DFT results

With PET-OMat-S (machine-learned potential), we obtain for Fe₉ThGd₂ (space group R3m) a G_VRH of 35.63 GPa, a Young's modulus E in the Hill approximation of 94.82 GPa, a max. Γ phonon freq. (computed cell) of 257.0 cm-1, a formation energy referenced to the R3̄m phases of ThFe₃ and GdFe₃ of -15.00 meV atom⁻¹, a Voigt-Reuss-Hill Poisson ratio ν_VRH of 0.331 and a polycrystalline longitudinal sound velocity of 3.866 km s⁻¹. With PET-MAD-S 1.6 (machine-learned potential), we obtain for ordered Mg₃Sb₁.₅As₀.₅ (space group Cm) (remark: doubtful: the cell and its end members may not have kept one structure) a formation energy referenced to the P3̄m1 phases of Mg₃Sb₂ and Mg₃As₂ of 15.60 meV atom⁻¹. Calculations on the (001) surface of Ti2NbN3 (space group I4/mmm) (6.5 Å film) with PBEsol (remark: doubtful: it includes the strain energy of another functional's geometry) yield an E_surf of 1.7 J/m^2. With PBEsol, we obtain for ordered Zn₀.₂Cd₀.₈S₀.₈Se₀.₂ (space group Cm) an E_f of -0.6 eV/atom. With PBEsol, we obtain for ordered PtGe₀.₅Si₀.₅ (space group P4mm) a frequency of the lowest Γ-point optical mode (negative values denote imaginary frequencies) of 83.74 cm-1. Calculations on the (110) surface of CoNiSi2 (space group Pmm2) (8.6 Å film) with r2SCAN+rVV10 (remark: doubtful: it includes the strain energy of another functional's geometry) yield an E_surf of 1.7 J/m^2. With PBEsol+D3(BJ), we obtain for Lu₄S₅O (space group C2) a calculated widest gap in the density of states around EF of 2.150 eV and a calculated HOMO-LUMO gap of 2.150 eV. Calculations on the (111) surface of CaF2-type NiSi₂ (film 15.6 angstroms in thickness) with PBEsol yield a mean nearest-neighbour distance of 2.315 angstrom, a film thickness measured between the outermost atomic centers of 13.78 angstrom and a minimum interatomic distance of 2.292 angstrom.